Computed values

[r2SCAN+rVV10] Lu-doped wurtzite Ga₀.₇₅Sc₀.₂₅N with Lu on 4.17% of cation sites, fully relaxed Ga₃₄Sc₁₂Lu₂N₄₈ supercell, one special quasi-random structure (remark: not checked against measurements): piezoelectric coupling coefficient kt^2 = 8.9 %
[B2GP-PLYP-D3(BJ)//ωB97X-D3(BJ)] gas-phase dissociative ionization e⁻ + AlMe(OH) → AlMe⁺ + OH + 2 e⁻ (remark: not checked against measurements): thermodynamic energy threshold E_thr at 0 K = 11.68 eV
[a mean-field microkinetic model on RPBE//rev-vdW-DF2 (worse than guessing on published processes)] thermal ALD of RhSi on Si-terminated MnP-type RhSi(011) (axes b < a < c) from Rh(C2H4)2Cp, then SiH4, then H2, doses: 10 Pa for 2 s then 100 Pa for 10 s then 100 Pa for 10 s, with 5 s purges (remark: this model missed its lab check; the model has no sink for the precursor's carbon, so any that stays limits growth; no growth of RhSi; that may be false, as this functional puts deposition too far uphill): net Rh deposition per ALD cycle at 400 °C = 0.00 atoms/nm², net Si deposition per ALD cycle at 400 °C = 0.00 atoms/nm²
[DFT (PBEsol)] Y-doped rutile TiO₂ with 2 Y replacing Ti and 1 O vacancy per 8 formula units, lowest-energy ordering found, stress-free Imm2 structure, ideal rutile setting with a ≤ b (remark: not checked against measurements): unit-cell edge length a = 4.757 angstrom, cell parameter along the b axis = 4.757 angstrom, lattice parameter c = 3.126 angstrom, V per formula unit = 35.16 Å³, maximum lattice angle deviation from 90° = 6.3 deg
[transition-state theory on rev-vdW-DF2//r2SCAN+rVV10] a-Si₃N₄ slab terminated by NH₂ (4.3 nm⁻²) and NH (4.3 nm⁻²), tricarbonyl(trimethylenemethane)ruthenium adsorbed on a full inhibitor layer of benzoic acid (bound by PhCOOH + NH2* → C7H5O2* + NH3; 4.3 per nm²), 1.16 nm² supercell, gas pressure 10 Pa (remark: not checked against measurements; one patch of a glass that a learned potential made; the slab has a lower form; with estimated vibrations): log₁₀ of the equilibrium fractional surface coverage of the undissociated molecule at 250 °C, reactions excluded = -10.2
[HSE06-D3(BJ)//r2SCAN+rVV10] NiCl2(10-14), reaction Ni(PEt3)* + 2 Cl* → Ni vacancy + NiCl2(PEt3)(g) at a top Ni atom (originally bonded to 5 Cl), 1.44 nm² cell (remark: not checked against measurements; a structure isn't fully relaxed; another spin state is close in energy): etch product desorption energy = 3.57 eV
[r2SCAN+rVV10] clean W(110), reaction HfCp(NMe2)3 → C11H22HfN3* + H* (by C-H scission; HfCp(NMe2)3 = (cyclopentadienyl)tris(dimethylamido)hafnium) at a full inhibitor layer of thiophene (bound by thiophene → C4H4S*; 2.7 per nm²), less one molecule per cell,, supercell area of 1.48 nm² (remark: not checked against measurements; from a constrained structure, not a true saddle; the true top may be higher): transition-state energy relative to the separated reactants = -0.94 eV, energy barrier with respect to the adsorbed state = 0.16 eV, increase in TS energy caused by the inhibitor, relative to the uninhibited surface, each at its best site = 2.28 eV
[PBEsol on r2SCAN+rVV10 geometries] shorted SrRuO₃(001)/PbTiO₃(001)/SrRuO₃(001) MFM stack (tetragonal P4mm ferroelectric, SrO electrode termination), abrupt interfaces, cubic-phase perovskite SrRuO₃ strained to match a single-domain, TiO₂-terminated film of 25 cation planes (remark: not checked against measurements; sensitive to spin; carriers spilled into the film in r2SCAN+rVV10, so barriers and fields reflect a pinned band edge, not the interface): out-of-plane electric field Ez inside the film (negative if antiparallel to P) = -3.4 MV/cm
[DFT (r2SCAN)] amorphous phase of InGaZnO₄ (270 K/ps quench), O atom (bonded to 2 In and 2 Zn; 2.86 Å from the defect) at an O vacancy holding two H (charge 0; as two H on metals; the missing O was bonded to 2 Ga and 1 Zn; nearest metals Zn at 1.8 Å, Ga at 2.0 Å, Ga at 2.2 Å, In at 3.6 Å and Zn at 3.7 Å) (remark: not checked against measurements; a learned potential made the glass; includes a lasting rearrangement of the glass; with the core hole its sign may differ): O 1s binding energy shift in the initial-state approximation, relative to the O mean in the pristine film = 0.02 eV, change in the atom's initial-state O 1s binding energy on introducing the defect = -0.12 eV
[HSE06-D3(BJ)//r2SCAN+rVV10] hydroxylated m-HfO₂(1̄11) with 2.3 terminal and 2.3 bridging OH groups per nm², reaction O-Hf(NMe2)3* → O-Hf(NMe2)(NMeCH2)* + HNMe2 (hydrogen transfer between ligands; following O-H* + Hf(NMe2)4 → O-Hf(NMe2)3* + HNMe2; the grafted Hf is bonded to two O of the surface), surface supercell of 1.31 nm² (remark: not checked against measurements): forward reaction barrier, Ea,fwd = 1.63 eV, Ea,rev (from adsorbed products) = 0.58 eV, ΔE‡_overall, largest rise from any state to a subsequent one, desorption step included = 2.31 eV
[r2SCAN with a full core hole] amorphous oxide with a metal composition of In:Ga:Zn = 1:2:1, O atom (of a hydroxyl; neighbours Zn at 1.94 Å (which has 4 O), Ga at 1.96 Å (5 O), Zn at 2.23 Å (5 O); H at 0.978 Å; 0.98 Å from the defect) at interstitial H (charge +1; as a hydroxyl; nearest metals Ga at 2.3 Å, Zn at 2.4 Å, Ga at 2.5 Å, Zn at 2.7 Å and Ga at 2.9 Å), spectrum broadened by 1 eV, photon energies calibrated using the experimental ZnO peak (remark: not checked against measurements; a learned potential made the glass): peak absorption cross section at the oxygen K edge (1st peak out of 3) = 1.39 Mb, maximum cross-section σ_max of O K-edge absorption peak 2 of 3 = 1.39 Mb, photoabsorption cross-section σ at the 3rd of 3 O K-edge peaks = 0.51 Mb
[DFT (r2SCAN)] antiphase boundary on (1 1 1) with displacement vector 1/2[1 -1 0] in L12 Al3Sc: maximum interstitial hole radius, hole centre to nearest atom centre = 2.07 angstrom
[rev-vdW-DF2] Si-terminated Mo₃Si(110) with an adlayer of C₆H₆, A = 1.35 nm²: Φ(θ = 0.7 nm⁻²) = 4.37 eV, adsorbate Bader charge, averaged over the adlayer, at 0.7 adsorbates/nm² = 0.02 e, Φ(θ = 1.5 nm⁻²) = 4.22 eV, adsorbate Bader charge, averaged over the adlayer, at 1.5 adsorbates/nm² = 0.00 e, Φ(θ = 2.2 nm⁻²) = 4.20 eV, adsorbate Bader charge, averaged over the adlayer, at 2.2 adsorbates/nm² = -0.01 e
[a collision-limit estimate on PBE0-D3(BJ)] gas-phase reaction WOF4(NCMe) → WOF4 + MeCN, NCMe: acetonitrile (remark: not checked against measurements): upper limit of log10 k∞ (k∞ in s⁻¹) at 200 °C = 8.6, upper limit of log10 k∞ (k∞ in s⁻¹) at 300 °C = 10.0, upper limit of log10 k∞ (k∞ in s⁻¹) at 400 °C = 10.9
[r2SCAN+rVV10] a 3-atom Pt cluster on Si(111), with one CH3 on each top Si atom, lowest flat-lying form (remark: may include a change of the surface itself; a lower flat form between the capping groups may have been missed): d_min(Pt-Pt) in the cluster = 2.45 angstrom, min. distance to a surface hydrogen atom = 2.73 angstrom, cluster charge by Bader (QTAIM) partitioning = -0.05 e, ms of the cluster (Hirshfeld, net) = 0.3 μB, adhesion energy relative to the free cluster frozen in its supported geometry (positive = bound) = 0.57 eV
[rev-vdW-DF2//r2SCAN+rVV10] clean Cu(111), reaction RuO4 → RuO4* (between the inhibitors) at a full inhibitor layer of 1,2,4-triazole (bound by triazole → C2H2N3* + ½ H2; 5.4 per nm²), supercell area of 1.48 nm² (remark: not checked against measurements; a structure isn't fully relaxed; the inhibitors move aside, over an unknown barrier): reaction energy to the adsorbed products, relative to the separated reactants = -1.20 eV
[DFT (PBEsol)] nickel at the Σ7 (213̄0)[0001] symmetric tilt grain boundary in hcp ruthenium, one solute per 0.61 nm² of boundary area (remark: only its sign in r2SCAN was checked against measurements; the host has moments that may be an artifact): Rice-Wang change in cleavage work per impurity atom (negative when embrittling), impurity at its minimum-energy site on either cleaved surface = -0.46 eV
[DFT (PBEsol)] Ni in Fm-3m, Au on Ni's site (remark: the same calculation in RPBE missed its lab check): isotropic elastic dipole (positive for lattice expansion) = 10.4 eV
[DFT (r2SCAN)] amorphous-phase Ga₂O₃, O atom (bonded to 3 Ga; to 4 Ga without the defect; 3.78 Å from the defect) at an O vacancy holding two H (charge 0; as two H on metals; the missing O was bonded to 3 Ga; nearest metals Ga at 1.8 Å, Ga at 1.8 Å, Ga at 2.5 Å, Ga at 3.1 Å and Ga at 3.5 Å) (remark: not checked against measurements; a learned potential made the glass; with the core hole its sign may differ): O 1s binding energy shift in the initial-state approximation, relative to the O mean in the pristine film = -0.19 eV, change in the atom's initial-state O 1s binding energy on introducing the defect = 0.23 eV
[transition-state theory on r2SCAN+rVV10] alpha-cristobalite SiO₂(101) with 4.9 surface hydroxyls per nm² present as single silanols, reaction O-H* + MoCl5 → O-MoCl4* + HCl, 1.63 nm² supercell, gas pressure 10 Pa (remark: not checked against measurements): −kB d ln k_des/d(1/T) of the gaseous product at 250 °C = 0.43 eV, log10 of the pre-exponential of the product desorption step in s⁻¹ at 250 °C = 16.8, lg(k_des/s⁻¹) for gaseous product desorption, T = 250 °C = 12.6
[r2SCAN with semicore states] amorphous oxide with a metal composition of In:Ga:Zn = 2:2:1, O atom (bonded to 2 In and 1 Ga at 1.85 to 2.19 Å), defect-free, melt-quenched sample 2 (remark: such values missed their lab check; a learned potential made the glass): NQCC C_Q for ¹⁷O = 3.15 MHz
[r2SCAN ΔSCF] amorphous In-Zn oxide (In:Zn = 1:1), O atom (neighbours In at 2.05 Å (which has 5 O), In at 2.09 Å (5 O), In at 2.17 Å (6 O); 2.53 Å from the defect) at an O vacancy holding one H (charge +1; as H on metal; the missing O was bonded to 4 In; nearest metals In at 2.1 Å, In at 2.2 Å, In at 2.2 Å, In at 2.4 Å and Zn at 3.5 Å) (remark: not checked against measurements; a learned potential made the glass; without the cell's charged background, about 0.2 eV higher per unit of positive charge): O 1s core-level shift (CLS) from the mean O binding energy in the pristine film = -0.03 eV
[HSE06 on r2SCAN geometries] amorphous oxide with a metal composition of In:Ga:Zn = 1:1:4, O atom (bonded to 1 Ga and 2 Zn; 3.74 Å from the defect) at interstitial H (charge +1; as a hydroxyl; nearest metals Ga at 2.5 Å, Zn at 2.5 Å, Zn at 2.6 Å, Zn at 2.7 Å and In at 2.8 Å) (remark: such values missed their lab check; a learned potential made the glass): NQCC C_Q for ¹⁷O = 5.23 MHz
[rev-vdW-DF2//r2SCAN+rVV10] 4H-SiC(0001), with one H on each top Si atom, after adsorbing 12.2 O per nm², removal of one surface atom as SiO(g), cell area 0.98 nm² (remark: not checked against measurements; a rebuilt layer, which a real surface needn't reach; an upper bound; on the hexagonally stacked one of this polytype's two terraces): energy required for removal at the least strongly held site found, any ligands being taken from the surface = 10.80 eV